Calculated properties

With a mean-field microkinetic model on r2SCAN+rVV10//rev-vdW-DF2 (worse than guessing on published processes), we obtain for Co(CO)3(NO)/Si2H6 thermal ALD of CoSi2 (Co(CO)3(NO) dosed first) on Si-terminated CoSi2(111) (doses: 10 Pa for 2 s then 100 Pa for 10 s, with 5 s purges) (remark: this model missed its lab check; the model has no sink for the precursor's carbon, so any that stays limits growth; saturation is unsure, as dense layers rebuild the surface; no growth of CoSi2, with solid SiO2 favoured; that may be false, as this functional puts deposition too far uphill) a net Co growth per cycle (100 °C) of 0.00 atoms/nm² and a net Si growth per cycle (100 °C) of 0.00 atoms/nm².
With a mean-field microkinetic model on r2SCAN+rVV10//rev-vdW-DF2 (worse than guessing on published processes), we obtain for thermal ALD of CoSi on the Co/Si termination of CoSi(100) with CoCp(CO)2 in the first half-cycle and SiH3CH3 in the second (doses: 10 Pa for 2 s then 100 Pa for 10 s, with 5 s purges) (remark: this model missed its lab check; growth from the precursor alone may be false; the model has no sink for the precursor's carbon, so any that stays limits growth; the slab's lower magnetic state isn't used; no growth of CoSi, with solid C favoured; that may be false, as this functional puts deposition too far uphill; not yet steady) a net Co growth per cycle (400 °C) of 0.00 atoms/nm² and a net Si growth per cycle (400 °C) of 0.00 atoms/nm².